Simulation summary

r2SCAN+D3(BJ)-ATM gives the (100) face of MgZn2S2Se [Imm2] (11.7 Å thick) a surface formation energy of 0.61 J/m2.
r²SCAN predicts that the (010) face of Ta6W5Mo [Immm] (20.4 Å thick) has a surface formation energy of 3.07 J/m2.
GGA-PBEsol gives the (110) surface of MnPdGa2 [P4/mmm] (5.9 Å film) a surface formation energy of 1.48 J/m2.
HSE06 predicts that the (110) face of Ti3ZnAl2 [P4/mmm] (7.9 Å thick) (remark: doubtful: it includes the strain energy of another functional's geometry) has a surface formation energy of 1.87 J/m2.
r²SCAN predicts that the (001) surface of YRuO3 [Pnma] (7.7 Å film) has a surface formation energy of 1.62 J/m2.
GGA-PBEsol gives the (110) face of SrAsH [P2_1/m] (9.5 Å thick) a surface formation energy of 0.37 J/m2.
HSE06 gives the (11-20) face of FrZnBi [P-6m2] (4.7 Å thick) (remark: doubtful: it includes the strain energy of another functional's geometry) a surface formation energy of 0.21 J/m2.
GGA-PBEsol predicts that the (100) face of Ca2CdBi2 [Cmc2_1] (7.1 Å thick) has a surface formation energy of 0.76 J/m2.
GGA-PBEsol gives the (110) face of Zr3Fe [P4/mmm] (4.5 Å thick) a surface formation energy of 1.61 J/m2.
GGA-PBEsol gives the (11-20) face of V4InC2As [P-6m2] (4.5 Å thick) a surface formation energy of 2.47 J/m2.
HSE06 gives the (110) face of PtNiCu3 [Imm2] (6.3 Å thick) (remark: doubtful: it includes the strain energy of another functional's geometry) a surface formation energy of 1.43 J/m2.
r²SCAN predicts that the (110) face of Na5Cl4Br [C2/m] (15.1 Å thick) has a surface formation energy of 0.44 J/m2.
TM gives the (110) face of AcOH [F-43m] (6.2 Å thick) a surface formation energy of 0.87 J/m2.
HSE06 gives the (010) face of InSb2Se [P-1] (13.9 Å thick) a surface formation energy of 0.02 J/m2.
r²SCAN predicts that the (110) face of BeSiSb2 [I-42d] (10.2 Å thick) has a surface formation energy of 0.83 J/m2.
SCAN+rVV10 predicts that the (001) face of TiVSn [I4/mmm] (21.4 Å thick) (remark: doubtful: it includes the strain energy of another functional's geometry) has a surface formation energy of 1.17 J/m2.
vdW-DF3-opt1 gives the (001) face of zinc tungstate [P2_1/c] (7.7 Å thick) (remark: doubtful: it includes the strain energy of another functional's geometry) a surface formation energy of 1.14 J/m2.
r²SCAN gives the (110) face of aluminum [I4/mmm] (16.0 Å thick) (remark: doubtful: it includes the strain energy of another functional's geometry) a surface formation energy of 1.10 J/m2. In experiments on Al (phase not stated), the mean surface energy is 1.08 J/m² (at melting point).
rMS-RPBEl gives the (010) face of MgLa2Co2 [Immm] (5.7 Å thick) (remark: doubtful: it includes the strain energy of another functional's geometry) a surface formation energy of 0.79 J/m2.
CHGNet 0.3.0 (machine-learned potential) gives the (110) face of niobium monoxide [Pm-3m] (3.9 Å thick) a surface formation energy of 1.67 J/m2.
PET-OMat-S (machine-learned potential) predicts that the (001) face of Zr8Si [I4/mmm] (6.3 Å thick) has a surface formation energy of 1.41 J/m2.
HSE06 gives the (10-10) surface of Ta4Nb5 [P-3m1] (8.0 Å film) (remark: doubtful: it includes the strain energy of another functional's geometry) a surface formation energy of 2.66 J/m2.
r²SCAN predicts that the (110) face of PdCuZnAl [P4mm] (6.4 Å thick) has a surface formation energy of 1.29 J/m2.
SCAN+rVV10 predicts that the (100) face of Cu2GeSe2Te [Imm2] (8.1 Å thick) (remark: doubtful: it includes the strain energy of another functional's geometry) has a surface formation energy of 0.47 J/m2.
PET-OMat-S (machine-learned potential) gives the (001) face of V4SbSe8 [F-43m] (5.1 Å thick) a surface formation energy of 0.16 J/m2.
rMS-RPBEl gives the (010) surface of CaIr2B2 [Fddd] (6.9 Å film) (remark: doubtful: it includes the strain energy of another functional's geometry) a surface formation energy of 1.93 J/m2.
vdW-DF-C09 predicts that the (110) face of Ir2CoPt [P4mm] (3.8 Å thick) (remark: doubtful: it includes the strain energy of another functional's geometry) has a surface formation energy of 3.50 J/m2.
LDA gives the (110) face of HfNH [F-43m] (10.4 Å thick) (remark: doubtful: it includes the strain energy of another functional's geometry) a surface formation energy of 1.75 J/m2.
MACE-MPA-0 (machine-learned potential) gives the (010) face of BaCuCrTe3 [P2_1/m] (6.3 Å thick) a surface formation energy of 0.41 J/m2.
LDA predicts that the (100) surface of CaRhSi [P4/nmm] (6.1 Å film) (remark: doubtful: it includes the strain energy of another functional's geometry) has a surface formation energy of 1.41 J/m2.
HISS predicts that the (101) surface of La2Zr2O5Te2 [I4/mmm] (12.2 Å film) (remark: doubtful: it includes the strain energy of another functional's geometry) has a surface formation energy of 0.79 J/m2.
PET-OMAD-S (machine-learned potential) gives the (110) face of BaSrPdAg [F-43m] (16.2 Å thick) a surface formation energy of 0.40 J/m2.